## HfZrN2 (space group R-3m), (10-14) surface
RPBE results
adsorption energy of intact H$_{2}$O (RPBE): -0.36 eV

## tetragonal CuIn$_{5}$Se$_{4}$S$_{4}$ (space group P$\bar{4}$2m, tetragonal)
r2SCAN results
net magnetic moment μ: 0.00 μ_B/atom